Q: What does PBE+D3(BJ) give for Cl2NbP2W in P-6m2?
A: The formation energy is -0.08 eV/atom.